Computed values

Formula & System & Method & Remark & Length of the jump through the saddle point [Å] & Maximum host-atom displacement between the endpoints of the migration step [Å] & Single-jump E$_a$ from the less stable side (coarser settings) [eV] & Activation energy for that single hop out of the deeper well (coarser computational settings) [eV] \\
\hline
vitreous SiO$_2$ & one Ar atom, single-cell bottleneck in a ring containing 7 silicon and 7 oxygen atoms, center-to-nearest-atom distance 2.08 Å in the pristine glass, closest approach 2.70 Å between Ar and O & r²SCAN+rVV10 & a learned potential made the glass & 5.0 & 0.5 & 0.78 & 1.02 \\